Simulation summary

With r²SCAN+rVV10, we obtain for a single Ru adatom on W(110) with Pb in a quarter of its top layer (remark: the adatom is metastable, as it's lower once it enters or rearranges the surface; the added element's arrangement is assumed) a distance to the closest W atom at the energetically most favorable site of 2.45 Å, a height h at the preferred adsorption site, above the top atom of the clean surface of 0.94 Å, a q$_{Bader}$ at the most stable adsorption site of -0.63 e and an abs(m$_{s}$) of the adatom from Hirshfeld partitioning, lowest-energy adsorption site of 0.44 μB.